| formula | space group | functional | remark | structural energy difference relative to the P-421m form [meV per atom] |
|---|---|---|---|---|
| VNbO4 | I-4m2 | LAK | doubtful: it includes the strain energy of another functional's geometry | 65.32 |